crystal & space group & case & theory & remark & result \\
\hline
SiF3CH3 adsorbed on Mo(110) & - & - & rev-vdW-DF2 & this method missed its lab check & ΔE$_{ads}$ (negative for stable adsorption) -0.32 eV; energy of formation from CH$_4$(g), SiH$_4$(g), HF(g) and H$_2$(g) -4.18 eV \\
Sn$_3$Sc$_5$ & P6$_3$/mcm & r2SCAN lattice parameters and atomic positions & r2SCAN + Boltzmann transport with a constant mean free path & this method missed its lab check & single-band carrier concentration at 295 K from the absolute value of the mean R$_H$ 1.23 ×10²² cm⁻³; Hall mobility at 295 K normalized to a 1 nm mean free path 1.38 cm2/V·s \\
CH$_3$NHCH$_2$* → CH$_3$NHCH* + H* on Ru(0001) & - & - & harmonic transition-state theory on RPBE//rev-vdW-DF2 & - & log10 k$_{fwd}$ (s⁻¹) at 200 °C 10.1; log10 k$_{fwd}$ (s⁻¹) at 300 °C 10.6; log10 k$_{fwd}$ (s⁻¹) at 400 °C 11.0; log10 of the reverse rate constant in s⁻¹ at 300 °C, per site at unit coverages 8.1 \\
CoSi & P213 & free-standing 0.78 nm diameter [100] nanowire, 20 atoms per repeat, as Co10Si10 & DFT (r2SCAN) & not checked against measurements; magnetic here, unlike the bulk, perhaps spuriously & formation energy per atom relative to the parent bulk crystal at 0 K 0.787 eV per atom; excess energy per unit nominal surface area at 0 K 2.34 J m⁻² \\
a-InGaZnO$_4$ & - & Zn atom (neighbours O at 1.94, 1.96 and 2.01 Å; H at 1.62 Å; nearest metal Zn at 2.99 Å; 1.62 Å from the defect) at interstitial H (charge -1; as H on metal; nearest metals Zn at 1.6 Å, Zn at 1.8 Å, Ga at 2.6 Å, Zn at 2.7 Å and In at 3.2 Å) & HSE06 on r2SCAN geometries & such values missed their lab check; a learned potential made the glass; usually not the lowest form at this charge & electric quadrupole interaction constant C_Q(⁶⁷Zn) 19.8 MHz; quadrupole asymmetry parameter η 0.54 \\
OH/4H-SiC(0001) (one adsorbate on each top Si) after OH → F substitution at 3.1 nm⁻² & - & 0.98 nm² surface cell & r2SCAN+rVV10 & on the hexagonally stacked one of this polytype's two terraces; the starting surface has a lower form & initial mean Bader charge of surface Si later bonded to 1 added F 3.02 e; average Bader charge on surface Si atoms with 1 added F, after surface modification 3.04 e; mean interatomic distance, prior to modification, along the Si–C back bonds that stay intact, for surface Si binding 1 added F 1.877 Å; post-modification average Si–C back-bond distance (unbroken bonds) at surface Si sites with 1 added F 1.869 Å \\
free-standing rutile (P42/mnm) TiO$_2$(100) slab with 8 cation layers & - & nothing adsorbed on either face & HSE06 on r2SCAN+rVV10 geometries & this method missed its lab check; the k-mesh can miss a band edge & mean bulk-based ionization potential (IP) of the top and bottom surfaces 8.46 eV \\
aqueous cleavage of the Si-O bond of Si(OH)-O at a corner of the prism Si6O9, on the edge between its two triangles, whose other corners bear H (a cluster model of SiO2) by water & - & 3 additional explicit water molecules, pure water, associative mechanism & ωB97M-V/SMD//B3LYP-D4 & this method missed its lab check & free energy of activation ΔG$_{act}$ (25 °C, max. rise from reactants or any prior minimum) 96.3 kJ/mol; decadic logarithm of the Eyring–Polanyi rate per bond in s⁻¹ at 25 °C in neat water -4.1 \\
SiHF$_2$* → SiHF* + F* on Ir(111) & - & - & r2SCAN+rVV10//rev-vdW-DF2 & the same calculation in rev-vdW-DF2 missed its lab check & barrier height from the adsorbed reactant to the transition state 1.25 eV \\
β-Si$_3$N$_4$ & - & substitutional Se impurity at the N site ($\mathrm{Se_{N}}$), charge -3, on the N site with 3 Si at 1.73 to 1.74 Å, atom: N with 3 Si at 1.69 to 2.00 Å, 2.9 Å from the defect & DFT (r2SCAN) & - & QTAIM atomic charge of N in the ground state -2.27 e; N Bader charge variation ΔQ with respect to the perfect lattice 0.04 e \\
H-covered Ge(001)-2×1, with its top layer of Si & - & band of the wag of SiH2 bonded to two Ge (2 modes per cell) at the reacting site before the step H* + H* → H2(g) (with both atoms from the first of two neighbouring top atoms that aren't dimerised (SiH-H and SiH-H); each site atom also has an outer H), cell area 2.6 nm² & r2SCAN+rVV10 & - & harmonic vibrational frequency of the band's lowest mode 648 cm^-1; maximum harmonic wavenumber among the band's modes 660 cm^-1 \\
Ga-doped monoclinic ZrO$_2$ (P21/c) with Ga on 6.25% of cation sites and charge-compensating vacancies on 1.56% of O sites & - & ε$_{xx}$ = ε$_{yy}$ = +3% referred to the polar phase's (001) plane, this phase's own lowest-energy orientation, one SQS realization, Zr$_{30}$Ga$_2$O$_{63}$ & DFT (PBEsol) & not checked against measurements & smallest of the three pseudocubic lattice parameters 5.099 Å; second-longest pseudocubic lattice parameter 5.192 Å; longest edge of the pseudocubic cell 5.405 Å \\
adsorbate-free Cu (111) facet & - & surface Cu atom (bonded to 9 Cu, and to N of the adsorbate; 0.1 Å above the adsorbate-free surface's top heavy atom; one of 3 alike) beside intact adsorbed NH, surface concentration Γ = 1.14 nm⁻² & r2SCAN ΔSCF on r2SCAN+rVV10 geometries & - & BE(Cu 2p3/2) relative to the Fermi edge with single-line experimental calibration 932.55 eV; Cu 2p3/2 chemical shift referenced to the substrate's own Cu 2p3/2 line -0.25 eV; initial-state component of the Cu 2p3/2 binding energy shift with respect to the substrate line 0.02 eV; Cu 2p3/2 final-state shift vs. the substrate line -0.27 eV \\
SiO$_2$ on the basal planes of 4H-SiC & - & added Si atom (bonded to 4 Si at 2.15 to 2.16 Å; 6.4 Å into the 4H-SiC from the interface at the Si face (0001) of 4H-SiC) at Si on C's site (charge 0; 6.4 Å into the 4H-SiC from the interface at the Si face (0001) of 4H-SiC) in a stack & HSE06 ΔSCF & atoms' shifts narrowly missed their lab check; one small model of the interface; the frozen core made Si's shifts 12% too large in test molecules & ΔE$_B$(Si 2p) relative to the mean E$_B$ inside the 4H-SiC without the defect -3.10 eV \\
short-circuited V/BaTiO$_3$/V heterostructure (tetragonal P4mm film, all layers (001)-oriented) & - & 17 cation layers, TiO$_2$-terminated, bcc V strained to match the film, abrupt interfaces, single domain & r2SCAN+rVV10 & the same calculation in HSE06 missed its lab check; the electrode is strained by up to 5.9%; carriers spilled into the film in r2SCAN+rVV10, so barriers and fields reflect a pinned band edge, not the interface & electron barrier height for polarization directed away from the interface 0.02 eV; Φ$_n$ (P pointing toward the interface) -0.20 eV; hole injection barrier at the electrode from which the polarization points away 2.19 eV; hole barrier height for polarization directed toward the interface 2.41 eV \\
isolated ZnO(10$\bar{1}$0) slab of 6 cation planes built from the P6_3mc wurtzite phase & - & 2 × (NH in place of O) per 34 Å² on each face, 2×1 supercell & r2SCAN+rVV10 & not checked against measurements & effective coordination number (ECN) in cation layer 1 from the surface, top and bottom averaged 3.4; effective coordination number (ECN) in cation layer 2 from the surface, top and bottom averaged 4.0; effective coordination number (ECN) in cation layer 3 from the surface, top and bottom averaged 4.0 \\
monoclinic Ga$_2$O$_3$ & - & substitutional Te impurity at the O site ($\mathrm{Te_{O}}$), O site surrounded by 3 Ga atoms averaging 1.91 Å away, m$_{tot}$(q = +1) = 1 μB, m$_{tot}$(q = 0) = 0 μB & HISS + one-dimensional multiphonon theory with HSE06 coupling & one charge is never the lowest (negative U); other routes probably dominate; depends on where the coupling is taken; such values missed their lab check badly, and real capture can be far faster & σ$_n$(T = 300 K) for direct multiphonon capture of an electron at a defect of charge +1 3.6e-21 cm² \\
TiLaGe$_3$ & P6$_3$/mmc & r2SCAN lattice parameters and atomic positions & DFT (r2SCAN) & - & ballistic conductance per unit area across the (0001) plane 0.242 ×10¹⁵ S/m²; ballistic conductance per unit area across the (10$\bar{1}$0) plane 0.227 ×10¹⁵ S/m²; ballistic conductance per unit area across the (11$\bar{2}$0) plane 0.229 ×10¹⁵ S/m²; ballistic conductance per unit area across the (10$\bar{1}$1) plane 0.225 ×10¹⁵ S/m² \\
o-HfO$_2$ & Pca2$_1$ & substitutional Si impurity at the Hf site ($\mathrm{Si_{Hf}}$), charge -1, spin 1/2, about C1 symmetry, nucleus: O with 1 Si at 1.68 Å and 2 Hf at 2.17 to 2.22 Å, 1.68 Å from the atom with the most spin & DD-PBE0 on HSE06 geometries & the electron may be partly the host's own; the sign means little, as η is near 1 & ¹⁷O quadrupole coupling constant 3.23 MHz \\
hexagonal AlN (layered, basal planes fixed flat) with 12.5% Zn cation-site occupancy and a compensating N-site vacancy fraction of 4.17% & - & zero pressure, one Al$_{42}$Zn$_6$N$_{46}$ SQS & DFT (r2SCAN) & not checked against measurements & lattice constant a 3.321 Å; c lattice parameter 4.173 Å \\
gaseous CHF2CHF⁺ & - & singlet, cation of: 1,2,2-trifluoroethyl radical & ωB97X-D3(BJ) & - & zero-point vibrational energy 1.107 eV; lowest vibrational frequency in the harmonic approximation 63 cm^-1; harmonic wavenumber of the highest-frequency mode 3126 cm^-1 \\
the gas-phase dissociation SiH2Ph⁺ → SiH2⁺ + Ph & - & - & ωB97M-V//ωB97X-D3(BJ) & not checked against measurements & energy of dissociation at 0 K 5.52 eV \\
gas-phase dissociation AlBr3(py) → AlBr2(py) + Br & - & py: pyridine & B2GP-PLYP-D3(BJ)//ωB97X-D3(BJ) & not checked against measurements & BDE at 0 K 4.58 eV \\
reaction Ir(acac)(CO)2(g) + 6 Al(CH3)2Cl(g) → IrAl3(s) + AlH2(acac)(g) + 2 AlCl3(g) + 6 C2H2(g) + 2 CO(g) + 11 H2(g) & - & acac: acetylacetonate & optB88-vdW//rev-vdW-DF2 & this method missed its lab check, putting depositions too far uphill & ΔE$_{elec}$ of reaction 17.55 eV; Δ$_r$G at 200 °C, p$_i$ = 1 bar for every gas 7.09 eV; Δ$_r$G at 300 °C, p$_i$ = 1 bar for every gas 5.42 eV; Δ$_r$G at 400 °C, p$_i$ = 1 bar for every gas 3.73 eV \\
amorphous In-Ga-O with In:Ga = 3:1 & - & O atom (bonded to 2 In and 1 Ga; to 3 In and 1 Ga without the defect; 3.85 Å from the defect) at interstitial H (charge +1; as a hydroxyl; nearest metals In at 2.5 Å, In at 2.7 Å, In at 2.7 Å, In at 2.9 Å and In at 3.0 Å) & HSE06 on r2SCAN geometries & such values missed their lab check; a learned potential made the glass; includes a lasting rearrangement of the glass & ¹⁷O C_Q 5.56 MHz \\
gaseous FeCpH(CO) & - & name: carbonyl(cyclopentadienyl)hydridoiron & B2GP-PLYP-D3(BJ)//ωB97X-D3(BJ) & not checked against measurements; spin-contaminated & ionisation energy (vertical) 8.12 eV; VEA 1.21 eV; adiabatic electron affinity (EA_a) 1.61 eV; vertical detachment energy of the anion 1.56 eV \\
sapphire (Al$_2$O$_3$) & - & H–Mg complex ($\mathrm{H_{i}}$–$\mathrm{Mg_{Al}}$), charge +1, spin 1/2, about C1 symmetry, nucleus: Al with 6 O at 1.84 to 2.05 Å, 1.99 Å from the atom with the most spin & PBEsol on HSE06 geometries & this charge is never the stable one; the isotropic part lacks core polarization & ²⁷Al Fermi contact coupling A$_{iso}$ -11.5 MHz; axial hyperfine coupling constant b of ²⁷Al with A∥ = a + 2b 0.54 MHz \\
wurtzite AlN & - & N-site vacancy ($\mathrm{V_{N}}$), charge +3, atom: Al with 4 N at 1.83 to 2.20 Å and 3 Al at 2.64 Å, 2.6 Å from the defect & r2SCAN ΔSCF & such values missed their lab check, which had only other elements & binding-energy shift of the Al 2p photoemission peak from its position in the defect-free material 1.73 eV; Al 2p initial-state CLS vs. defect-free bulk 1.73 eV; core-hole screening component of the aluminum 2p XPS chemical shift vs. the defect-free crystal 0.00 eV \\
gas-phase reaction TaF5(PH3) → TaF5 + PH3 & - & - & a collision-limit estimate on ωB97M-V//PBE0-D3(BJ) & not checked against measurements & log10 k$_∞$ (s⁻¹), upper bound, 200 °C 10.2; log10 k$_∞$ (s⁻¹), upper bound, 300 °C 11.3; log10 k$_∞$ (s⁻¹), upper bound, 400 °C 12.0 \\
12-formula-unit anatase TiO$_2$ cell containing 1 Zn_Ti and 1 oxygen vacancy (V_O) & - & lowest in energy of the configurations sampled, Cm structure relaxed to zero stress, undistorted anatase axes a ≤ b & r2SCAN+rVV10 & this method missed its lab check & soft-mode frequency along the a axis 250 cm^-1; b-axis soft-mode frequency 248 cm^-1; soft-mode frequency (E ∥ c) 350 cm^-1; ratio of the soft-mode dielectric strength to the ionic permittivity along a 0.40; soft-mode fraction of the ionic dielectric constant along b 0.47; Δε$_{soft}$/ε$_{ion}$ along c 0.44 \\
wurtzite GaN with Y on 50% of the cation sites & - & stress-free, one quasi-random Ga24Y24N48 cell & r2SCAN+rVV10 & not checked against measurements & piezoelectrically stiffened longitudinal sound velocity along the c axis 6.17 km/s \\
HfO2/nitrided SiO2 on Si(001) & - & Si atom (bonded to 1 O at 1.72 Å and 3 Si at 2.31 to 2.53 Å; 0.4 Å into the Si from the Si/SiO2 interface at the channel's upper face) in a stack & HSE06 ΔSCF & atoms' shifts narrowly missed their lab check; one small model of the interface; the frozen core made Si's shifts 12% too large in test molecules & Si 2p binding energy shift relative to the average inside the Si layer 1.21 eV \\